1. Mg₂AsP₇ (P1), -2% [001] uniaxial strain: DFT-PBEsol atomic volume 19.6 Å³/atom